Calculated properties

Formula  Space group  Functional  Remark  Computed semilocal surface band gap [eV]
Ba6 Ga2 O10  No. 87  a search for surface states (r²SCAN)  -  2.78
orthorhombic CaTiO3  Pnma  a search for surface states (r²SCAN)  may differ on a face or cut of like energy  2.58
pyrochlore Bi2Sn2O7  Fd-3m  a search for surface states (r²SCAN)  the crystal distorts in a learned potential  2.37